schiavinatoite (NbBO4), (101) facet, slab: large by the study of adsorption in HSE06+D4 (starting from r2SCAN's structures) -> adsorption energy of NH3 by HSE06+D4 -1.04 eV
rhombohedral cesium titanium tungsten oxide (Cs2TiW3O12) in R-3m, (0001) facet by the study of adsorption in HSE06+D4 (starting from r2SCAN's structures) -> adsorption energy of NH3 by HSE06+D4 -1.53 eV